{"formula": "Ca4Cl5F3", "sg": "Pm", "xc": "PET-MAD-S 1.6 (machine-learned potential)", "θD from elastic constants [K]": 268.3}